First-principles data

## ferroelectric LiNbO3 [R3c], (11-20) slab, 7.8 Å thin film
DFT (LDA) results
ionization potential: 7.37 eV